First-principles data

crystal; system; functional; remark; mean Born effective charge of Mg along a [e]; mean Born effective charge of Mg along b [e]; mean Born effective charge of Mg along c [e]; mean Born effective charge of Ge along a [e]; mean Born effective charge of Ge along b [e]; mean Born effective charge of Ge along c [e]
Ge-doped rock-salt MgO with 2 Mg vacancies (2 Ge for Mg in 16 formula units); lowest-energy config. found, stress = 0, SG P4mm, pseudocubic a ≤ b ≤ c; PBEsol on r2SCAN+rVV10 geometries; not checked against measurements; 1.94; 1.99; 1.99; 4.58; 3.27; 3.27